SrZrCo4As4 (space group #12), spin-unpolarized by DFT-PBE (remark: doubtful: it includes the strain energy of another functional's geometry) -> ΔE vs. the FM-initialized calculation 66.91 meV per Co atom
Bi4Se3Te3 (space group #6), +1.5% biaxial strain parallel to (001) by SevenNet-0+D3(BJ) (machine-learned potential) -> ΔE vs. the undeformed cell 1.784 meV atom⁻¹, ⟨σ∥⟩ (tension positive) 0.629 GPa
LuYO3 (space group P3m1) by DFT-r2SCAN (remark: doubtful: it includes the strain energy of another functional's geometry) -> ΔHf -3.80 eV atom⁻¹
Fe2PI (space group #160), in the Mn2PI lattice by DFT-PBE (remark: doubtful) -> D(E) averaged from about 0.2 eV below to about 0.2 eV above EF 0.501 states/eV per atom, avg. Fermi velocity vF 2.456 10⁵ m/s, spin polarization near the Fermi level -8.05 %, maximum atom-resolved spin moment 2.713 Bohr magnetons